Calculated properties

crystal  symmetry  theory  result
Ho3Ru2Ge3  No. 63  r2SCAN meta-GGA  mean Bader charge (Ho) 1.54 e; mean Bader charge (Ru) -1.01 e; mean Bader charge (Ge) -0.86 e
TiV5  No. 2  r2SCAN meta-GGA  mean Bader charge (Ti) 0.86 e; mean Bader charge (V) -0.17 e